First-principles data

Formula; Case; Method; Remark; Result
amorphous Al2O3 with 7.2×10¹⁴ OH/cm²; reaction O-H* + MoCl5 → O-MoCl4* + HCl, 1.11 nm² supercell; HSE06-D3(BJ)//r2SCAN+rVV10; "not checked against measurements; one patch of a glass that a learned potential made; the slab has a lower form"; ΔE, separated reactants → separated products, annealed surface -2.03 eV
the reaction AlHF* → AlF* + H* on Al-terminated Al3Ti(110); -; r2SCAN+rVV10//rev-vdW-DF2; this method puts whole depositions too far uphill; reaction energy with each species adsorbed separately 0.15 eV
hydroxylated hexagonal La2O3(0001), with 10.0 OH per nm²; reaction aniline → NHPh* + H* (by N-H scission), 1.20 nm² cell; rev-vdW-DF2//r2SCAN+rVV10; "not checked against measurements; the product is barely a minimum; the slab has a lower form; the surface has many forms, and lower ones may exist"; reaction energy to the adsorbed products, relative to the separated reactants -0.57 eV
Ge(111), with one Cl on each top Ge atom; etch step (*Ge)3GeCl + H(g) → (*Ge)2GeHCl + *Ge• (H• breaking the Ge-Ge back bond), 1.25 nm² cell; RPBE//r2SCAN+rVV10; "not checked against measurements; its electronic state is in doubt"; reaction energy with the separated reactants as the zero of energy -0.47 eV
bare (110) face of molybdenum; "reaction EtOH → C2H5O* + H* (by C-H scission; EtOH = ethanol), 1.12 nm² supercell"; optB88-vdW//r2SCAN+rVV10; not checked against measurements; reaction energy to the adsorbed products, relative to the separated reactants -1.38 eV
dissociation of adsorbed SiClI2 into SiI2* and Cl* on Si-terminated CoSi2(111); -; optB88-vdW//rev-vdW-DF2; not checked against measurements; reaction energy with each species adsorbed separately 0.02 eV
CH4* → CH3* + H* on Cu(111); -; RPBE//rev-vdW-DF2; not checked against measurements; reaction energy with each species adsorbed separately 1.15 eV
amorphous phase of Zr2Al2O7; reaction Zr-O + H2O → Zr-OH + H-O of one molecule with one Zr-O bond, single reaction site picked for a low TS: breaking bond 2.18 Å, first shell of attacked Zr 6 O, first shell of leaving O 3 Zr, angles to the bond at leaving atom 104° and 133°; rev-vdW-DF2 on r2SCAN+rVV10 geometries; "the same calculation in r2SCAN+rVV10 missed its lab check on reaction energies; a learned potential made the glass; other bonds change too; the search is unsure in glasses with a metal; the attacked bond doesn't fully break"; energy of the product minus that of the free molecule plus the empty glass -0.24 eV
reaction Ni(iPr-dad)* → Ni(CH3CH(CH3)NCHCNCH(CH3)CH3)* + H* on Si-terminated NiSi2(111); iPr-dad: 1,4-diisopropyl-1,4-diazabutadiene; optB88-vdW//rev-vdW-DF2; this method puts whole depositions too far uphill; reaction energy with each species adsorbed separately 0.38 eV
dissociation of adsorbed CH3CCH2N(CH3)CH3 into adsorbed CH3CCHN(CH3)CH3 and H on the Al/Ni-terminated NiAl(110) surface; -; optB88-vdW//rev-vdW-DF2; not checked against measurements; reaction energy with each species adsorbed separately -0.09 eV
reaction Ir(hfac)(CO)* → Ir(hfac)* + CO* on Ir(211); hfac: hexafluoroacetylacetonate; rev-vdW-DF2; this method puts whole depositions too far uphill; reaction energy with each species adsorbed separately -0.40 eV
the reaction WOCl4* + SiH3* → WOCl3* + SiH3Cl* on W(110); -; optB88-vdW//rev-vdW-DF2; this method puts whole depositions too far uphill; reaction energy with each species adsorbed separately -0.41 eV
dissociation of adsorbed AlH(CH3)2 into adsorbed Al(CH3)2 and H on the Al/Sc-terminated Al3Sc(111) surface; -; r2SCAN+rVV10//rev-vdW-DF2; this method puts whole depositions too far uphill; reaction energy with each species adsorbed separately -0.33 eV
the reaction NH2* → NH* + H* on Ru(0001) precovered with 9.8 NH per nm²; 1.02 nm² cell; RPBE//rev-vdW-DF2; "not checked against measurements; the layer rearranges into a higher form than its reference, and a lower one may exist"; reaction energy with each species adsorbed separately 0.26 eV
SiHCl* dissociation to SiH* and Cl* on Mo/Si-terminated t-MoSi2(110); -; r2SCAN+rVV10//rev-vdW-DF2; not checked against measurements; reaction energy with each species adsorbed separately -0.28 eV
Si(001)-(2×1):H with one Sn atom in the nearest like top-layer position not directly bonded to the reaction site, which is itself not part of the H coverage; reaction Cl* + H* → HCl(g) (recombinative desorption) at the two atoms of one dimer (Si-Cl and Si-H), 2.36 nm² surface cell; RPBE//r2SCAN+rVV10; not checked against measurements; ΔE to the non-interacting products (reaction energy) 2.48 eV
adsorbate-free anatase TiO2(101); "etch step *Ti + *OH + HF(g) → *Ti-F + H2O(g) (HF turning OH into H2O; once the site has reacted with 1 HF), 1.16 nm² surface cell"; ωB97M-V//r2SCAN+rVV10; "not checked against measurements; other bonds change too"; ΔE (separated reactants → separated products, best site) -0.26 eV
decomposition C2H5* → C2H4* + H* over Al-terminated γ-TiAl(110); -; r2SCAN+rVV10//rev-vdW-DF2; "not checked against measurements; the slab's lower magnetic state isn't used"; reaction energy with each species adsorbed separately 0.14 eV
the reaction CH3O* → CH3* + O* on Co/Si-terminated CoSi(100); -; RPBE//rev-vdW-DF2; not checked against measurements; reaction energy with each species adsorbed separately -0.24 eV
amorphous Si3N4 substrate covered with NH2 at 4.3 per nm² and NH at 4.3 per nm²; "etch step (*N)2SiF2 + HF(g) → (*N)SiF3 + *NH (HF breaking the Si-N back bond; once the site has reacted with 1 HF), site: Si, initial bonds: F 1.59 Å, F 1.61 Å, N 1.73 Å, N 1.75 Å, bond broken: 1.73 Å, cell area: 1.16 nm²"; HSE06-D3(BJ)//r2SCAN+rVV10 with a ωB97M-V cluster correction; "not checked against measurements; its edge-sharing tetrahedra may be unusually reactive; one patch of a glass that a learned potential made; one site of one small amorphous model; the surface is metastable, as it has a lower form"; product energy minus the sum of the isolated reactant energies -0.14 eV
the reaction Mo(N(CH3)2)2(NH)* → Mo(N(CH3)2)2* + NH* on Mo/N-terminated β-Mo2N(001); -; r2SCAN+rVV10//rev-vdW-DF2; this method puts whole depositions too far uphill; reaction energy with each species adsorbed separately 0.00 eV
amorphous SiO2 with 4.1×10¹⁴ OH/cm²; "reaction Mo(cht)(CO)3 → Mo(cht)(CO)2* + CO (Mo(cht)(CO)3 = tricarbonyl(cycloheptatriene)molybdenum) at a full inhibitor layer of butylphosphonic acid (bound by BuPO3H2 + OH* → PC4H10O3* + H2O; 3.4 per nm²), less one molecule per cell,, 1.45 nm² supercell"; HSE06-D3(BJ)//r2SCAN+rVV10; "not checked against measurements; a spectator ligand has slipped on or left its metal; one patch of a glass that a learned potential made; the slab has a lower form"; "reaction energy to the adsorbed products, relative to the separated reactants 1.15 eV; ΔE_rxn (separated reactants → separated products) 1.32 eV"
amorphous Hf2Si2O5N2; reaction Hf-N + HF → Hf-F + H-N of one molecule with one Hf-N bond, at one 2.12 Å bond picked for a low product, with the attacked Hf bonded to 3 N and 3 O, and the leaving N to 2 Si and 1 Hf at angles of 121° and 123° to the bond; PBE0-D3(BJ) on r2SCAN+rVV10 geometries; "the same calculation in r2SCAN+rVV10 missed its lab check on reaction energies; a learned potential made the glass; other bonds change too; the search is unsure in glasses with a metal; the molecule splits at another bond first; the attacked bond doesn't fully break"; energy of the product minus that of the free molecule plus the empty glass -1.95 eV
CH3NH* → CH3* + NH* on the Ni/Si-terminated NiSi(010) surface (b < a < c); -; optB88-vdW//rev-vdW-DF2; not checked against measurements; reaction energy with each species adsorbed separately -0.86 eV